At the DFT-PBEsol level, orthorhombic Sc3RuC4 [Immm] shows a shear modulus of 121 GPa and a Young's modulus of 302 GPa.
At the r2SCAN+rVV10 level, Tl3YS3 [P21/m] shows a shear modulus of 14 GPa and a Young's modulus of 36 GPa.
According to r2SCAN+rVV10, monoclinic Cu3In2GaSe6 [C2] has a shear modulus of 25 GPa and a Young's modulus of 68 GPa.
At the DFT-r2SCAN level, tetragonal Ta2ZnGa2Al3 [P-4m2] shows a shear modulus of 105 GPa and a Young's modulus of 252 GPa.
According to DFT-r2SCAN, Cu2In2Te3S [C2] has a shear modulus of 23 GPa and a Young's modulus of 60 GPa.
According to DFT-PBEsol, Nb2GeC MAX phase [P63/mmc] has a shear modulus of 103 GPa and a Young's modulus of 265 GPa.
At the r2SCAN+rVV10 level, K4MgBr6 [R-3c] shows a shear modulus of 11 GPa and a Young's modulus of 27 GPa.
According to r2SCAN+rVV10, TiTaTe4 [P-3m1] has a shear modulus of 23 GPa and a Young's modulus of 55 GPa.